Calculated properties

With r2SCAN, we obtain for La2Cu2Pb (Cmmm) a shear modulus of 22 GPa and a Young's modulus of 58 GPa.